Computed values

* LuTlPI (space group R3m), sheet, 3 layers: rev-vdW-DF2 (remark: doubtful) CBM depth below vacuum 4.82 eV
* ZrScHg6 (space group P-6m2, No. 187): DFT-PBEsol formation energy -0.29 eV/atom
* (110)-oriented SnSeS surface (space group Imma, No. 74), 13.3 Å thin film: revPBE+D3(BJ) VBM depth below vacuum 5.65 eV
* (010)-oriented Ag2CuSn surface (space group P21/m, No. 11), 9.1 Å thin film: DFT (LDA) DOS within ~0.2 eV of EF 0.255 states/eV per atom